r2SCAN gives Tl2MgPdF6 in I4/mmm, tetragonal a density of 6.97 g/cm³, an energy above the lowest-energy combination of other phases of 42 meV per atom and a cohesive energy (E_coh) of 3.86 eV/atom.

r2SCAN predicts that IrGa3 in Pnma, orthorhombic has a density of 10.30 g/cm³, a cohesive energy (E_coh) of 4.31 eV/atom and a density of states at the Fermi level of 0.29 per eV per atom.

r²SCAN+U gives Ga2AlCrO6 in Cmc21, orthorhombic a density of 5.27 g/cm³ and an energy above the lowest-energy combination of other phases of 50 meV per atom.

r2SCAN predicts that Sr5Al9 in R-3m, rhombohedral has a density of 3.20 g/cm³, an energy above the lowest-energy combination of other phases of 0 meV per atom, a cohesive energy (E_coh) of 3.25 eV/atom and a density of states at the Fermi level of 0.41 per eV per atom.

r²SCAN+U predicts that Ba2Ni3F12 in R-3, rhombohedral has a density of 4.70 g/cm³ and an energy above the lowest-energy combination of other phases of 19 meV per atom.

r²SCAN+U predicts that Sr2NiRuO6 in I4/m, tetragonal has a density of 5.96 g/cm³ and a density of states at the Fermi level of 0.48 per eV per atom.

r2SCAN predicts that LuMg2In in P4/mmm, tetragonal (spin-unpolarized) has a density of 6.05 g/cm³, a cohesive energy (E_coh) of 2.82 eV/atom and a density of states at the Fermi level of 0.48 per eV per atom.

r2SCAN gives KNaCuAu3 in R3m, rhombohedral a density of 9.91 g/cm³, a cohesive energy (E_coh) of 2.92 eV/atom and a density of states at the Fermi level of 0.25 per eV per atom.